Calculated properties

According to r²SCAN, MnRuBe4 (F-43m) has an interband ε2 (3 eV) of 20 and an interband ε2 (5 eV) of 5.4.
According to r²SCAN, monoclinic ZrNb5C4 (C2/m) has an elastic constant (C46) of -28.3 GPa.
At the r²SCAN level, tetragonal WPt4Cu3 (I4/mmm) shows a volume of 14.0 Å³/atom.
At the r²SCAN level, Mg2AlTaN4 (Pmn21) shows an electrons per atom (filled shells, Al 3p) of 0.9, a band centre from the valence band top (filled shells, Al 3p) of -3.08 eV, an electrons per atom (filled shells, Ta 5d) of 2.8, a band centre from the valence band top (filled shells, Ta 5d) of -2.84 eV, an electrons per atom (filled shells, N 2p) of 4.6 and a band centre from the valence band top (filled shells, N 2p) of -1.93 eV.
According to r²SCAN+rVV10, monoclinic Al2PuBr8 (C2/c) has a net moment of 0.55 μB/atom.
According to r²SCAN, rhombohedral Zr2AgC (R-3m) has a mean Bader basin volume (Zr) of 14.5 Å³, a mean Bader basin volume (Ag) of 26.0 Å³ and a mean Bader basin volume (C) of 14.6 Å³.
According to r²SCAN+U, rhombohedral K6NpO6 (R-3) has an electrons per atom (filled shells, K 3p) of 6.0, a band centre from the valence band top (filled shells, K 3p) of -12.76 eV, an electrons per atom (filled shells, Np 6d) of 1.7, a band centre from the valence band top (filled shells, Np 6d) of -2.29 eV, an electrons per atom (filled shells, Np 5f) of 3.5 and a band centre from the valence band top (filled shells, Np 5f) of -0.92 eV.
According to r²SCAN, orthorhombic FePd4Cu (Cmmm) has a mean Bader basin volume (Fe) of 10.3 Å³, a mean Bader basin volume (Pd) of 15.7 Å³ and a mean Bader basin volume (Cu) of 10.9 Å³.
According to r²SCAN, orthorhombic Y6Co2Al (Immm) has a bulk modulus of 53 GPa.
At the r²SCAN level, orthorhombic Ni3As (Cmcm) shows a unscreened plasma energy of free electrons of 3.58 eV, a least unscreened plasma energy over polarisations of 3.08 eV, a lowest plasmon of 18.44 eV, a plasmonic quality −ε1/ε2 at 633 nm of 0.31, a sunlight absorbed by an opaque piece of 37 % and a daylight through a 10 nm film of 26 %.
According to r²SCAN, hexagonal Sc2ZnAl3 (P63/mmc) has a colour CIELAB (L*) of 79, a colour CIELAB (a*) of 1, a colour CIELAB (b*) of 1 and a colour CIELAB (C*) of 1.
According to r²SCAN, orthorhombic Hf2Co2Al (Cmmm) has a resistivity times mean free path along worst axis of 49.9 ×10⁻¹⁶ Ω m².
According to r²SCAN, tetragonal HfPd2Si2 (I4/mmm) has an interband ε2 (0.5 eV) of 46, an interband ε2 (0.75 eV) of 20, an interband ε2 (1 eV) of 16, an interband ε2 (1.25 eV) of 12, an interband ε2 (1.5 eV) of 13 and an interband ε2 (2 eV) of 16.
At the r²SCAN+rVV10 level, tetragonal Ag5AlCl8 (I-4m2) shows a distance to the next valence band of 0.26 eV.
At the r²SCAN level, monoclinic Hf2ZrPd4As4 (Pm) shows a plasma frequency of 0.92 eV, a rms Fermi velocity of 2.56 ×10⁵ m/s, a resistivity times mean free path of 162 ×10⁻¹⁶ Ω m², a lowest plasma frequency of 0.68 eV, a highest plasma frequency of 1.06 eV and a resistivity times mean free path along best axis of 108 ×10⁻¹⁶ Ω m².
At the r²SCAN level, Pd3Au2Zn4 (C2/m) shows a mean Bader basin volume (Pd) of 16.5 Å³, a mean Bader basin volume (Au) of 19.1 Å³ and a mean Bader basin volume (Zn) of 11.3 Å³.
At the HSE06 level, monoclinic C2H10AlB5N2O10 (Pc) shows a calculated least direct gap of 7.20 eV and a calculated band gap with spin-orbit coupling of 7.20 eV.
At the r²SCAN level, tetragonal Ti2AgGa (P4/mmm) shows a states at the Fermi level per eV per atom of its element (Ti 3d) of 1.06, a states at the Fermi level per eV per atom of its element (Ag 4d) of 0.086, a states at the Fermi level per eV per atom of its element (Ga 4s) of 0.021 and a states at the Fermi level per eV per atom of its element (Ga 4p) of 0.14.
At the HSE06 level, trigonal Cs2NiIrO6 (P-3m1) shows a calculated band gap of 2.16 eV.
According to r²SCAN+rVV10, monoclinic AcSiS3 (P21/c) has an energy of formation of -1.72 eV/atom.
According to r²SCAN, tetragonal Zr6In2ON (I4/mmm) has a nearest neighbours (Zr–N) of 2.19 Å, a nearest neighbours (Zr–O) of 2.21 Å and a nearest neighbours (Zr–In) of 3.11 Å.
At the r²SCAN level, monoclinic Ni4Rh2Pt3 (C2/m) shows a site moments (Rh) of 0.90 μB.
According to r²SCAN, hexagonal ScZr11 (P6/mmm) has a mean Bader basin volume (Sc) of 14.2 Å³ and a mean Bader basin volume (Zr) of 24.2 Å³.
According to r²SCAN+rVV10, triclinic Ta3Se8Br6 (P-1) has a states at the Fermi level per eV per atom of its element (Ta 5d) of 0.18, a states at the Fermi level per eV per atom of its element (Se 4p) of 0.050 and a states at the Fermi level per eV per atom of its element (Br 4p) of 0.002.
At the r²SCAN level, tetragonal HfNiRh4Zn2 (P4/mmm) shows a magnetisation of 0.23 T and a spin polarisation at Fermi level of 10 %.
According to r²SCAN+rVV10, triclinic C20H20N4O18Tb2 (P-1) (remark: 4f levels left out) has an energy above hull of 126 meV/atom and a density of 2.60 g/cm³.
According to r²SCAN, monoclinic Mg3Cu4Al2 (C2/m) has a volume of 14.9 Å³/atom.
According to r²SCAN+U, tetragonal BaNdFe2O5 (P4/mmm) has a mean Bader basin volume (Ba) of 21.9 Å³, a mean Bader basin volume (Nd) of 15.5 Å³, a mean Bader basin volume (Fe) of 9.5 Å³ and a mean Bader basin volume (O) of 12.7 Å³.
According to r²SCAN+rVV10, C28H24O4S4 (P-1) has a hole mass (at 8° from [101]) of 2.5 m_e and a hole mass (at 14° from [10−1]) of 4.9 m_e.
At the r²SCAN level, monoclinic La2Zn2Ge (C2/m) shows a mean Bader basin volume (La) of 24.3 Å³, a mean Bader basin volume (Zn) of 21.2 Å³ and a mean Bader basin volume (Ge) of 27.9 Å³.
According to r²SCAN, monoclinic Mo2Pd8Cu (C2/m) has a nearest neighbours (Mo–Mo) of 2.65 Å, a nearest neighbours (Mo–Pd) of 2.69 Å, a nearest neighbours (Pd–Cu) of 2.72 Å and a nearest neighbours (Pd–Pd) of 2.72 Å.
At the r²SCAN+U level, triclinic CoV3(PO4)4 (P1) shows an effective density of valence states at 300 K of 3.3e+20 per cm³, a distance to the next valence band of its spin of 0.08 eV and a distance to the valence top of the other spin of 1.02 eV.